Nb2 Pt1 Ta5 [C2/m] | r²SCAN | single-crystal elastic constant C11 311 GPa | single-crystal elastic constant C12 166 GPa | single-crystal elastic constant C13 157 GPa | single-crystal elastic constant C22 316 GPa | single-crystal elastic constant C23 160 GPa | single-crystal elastic constant C33 281 GPa
Al1 Au1 Ga2 Sr1 [Imm2] | r²SCAN | hyperbolic bandwidth 0.00 eV | average interband dielectric loss factor ε″ over the 800–2500 nm band 21
Au2 Ga1 La1 Mg1 [I-4m2] | r²SCAN | La-site V_zz 9.46 ×10²¹ V/m² | La quadrupolar asymmetry parameter η_Q 0.00 | magnitude of the La quadrupole coupling constant 47.1 MHz | highest La NQR frequency 10.1 MHz | Mg-site V_zz -0.96 ×10²¹ V/m² | Mg quadrupolar asymmetry parameter η_Q 0.00
Rb2LuF4 [I4/mmm] | r²SCAN+rVV10 | average volume per atom 27.1 Å³ per atom
Na2 S4 W1 [I-42m] | HSE06 | calculated bandgap 2.05 eV
H2 O5 Pa2 Rb3 [I4/mmm] | r²SCAN | ⟨V_Bader⟩(Rb) 26.9 Å³ | ⟨V_Bader⟩(Pa) 17.4 Å³ | ⟨V_Bader⟩(O) 16.0 Å³ | ⟨V_Bader⟩(H) 17.2 Å³
Al3 Ge4 Nd2 [Cmce] | r²SCAN | shortest Al–Ge distance 2.52 Å | shortest Nd–Ge distance 3.10 Å
Sb1 Se6 Y3 [Cmc2_1] | r²SCAN+rVV10 | shortest Sb–Se distance 2.64 Å | shortest Y–Se distance 2.84 Å
S8 Ti3 U1 [C2/m] | r²SCAN+rVV10 | electron occupation of the 6d subshell per uranium atom 2.7 | electron occupation of the 5f subshell per uranium atom 2.9 | occupied U 5f band center relative to the Fermi level -1.28 eV | electron occupation of the 3d subshell per titanium atom 2.6 | electron occupation of the 3p subshell per sulfur atom 4.5 | occupied S 3p band center relative to the Fermi level -3.28 eV
Na1 Nb1 S6 [Cc] | r²SCAN | ratio of bulk to shear moduli (K/G) 1.99 | longitudinal acoustic velocity 3.65 km s⁻¹ | shear wave velocity 2.00 km s⁻¹ | mean acoustic wave velocity 2.23 km s⁻¹ | θ_D 238 K | theoretical minimum κ_L 0.55 W/m·K
Co1 Ni3 Se6 [R3] | r²SCAN | net magnetization 0.061 T | spin polarisation at the Fermi level -16 %
Mo7 Nb1 [P4/mmm] | r²SCAN | ħω_p 6.70 eV | square root of the mean-square Fermi velocity 7.86 ×10⁵ m/s | ρλ 9.39 ×10⁻¹⁶ Ω m² | min. plasma freq. 6.69 eV | highest plasma frequency ω_p in any direction 6.73 eV | ρλ along the most favorable axis 9.29 ×10⁻¹⁶ Ω m²
Co1 O4 S1 [Pmn2_1] | r²SCAN+U | electron occupation of the 3d subshell per cobalt atom 7.2 | occupied Co 3d band centre relative to the VBM -2.60 eV | electron occupation of the 3p subshell per sulfur atom 1.2 | occupied S 3p band centre relative to the VBM -6.93 eV | electron occupation of the 2p subshell per oxygen atom 4.9 | occupied O 2p band centre relative to the VBM -3.75 eV
Ag1 Ga2 In5 [Cmcm] | r²SCAN | average partial charge on silver by Bader partitioning -0.33 e | average partial charge on indium by Bader partitioning 0.10 e | average partial charge on gallium by Bader partitioning -0.10 e
F6 Li1 Pd1 Zn1 [P4_2nm] | HSE06 | max. abs. magnetic moment per Pd atom (within atomic spheres) 0.62 μ_B
Ag3 Au4 Ga1 [Immm] | r²SCAN | average partial charge on silver by Bader partitioning 0.13 e | average partial charge on gold by Bader partitioning -0.25 e | average partial charge on gallium by Bader partitioning 0.60 e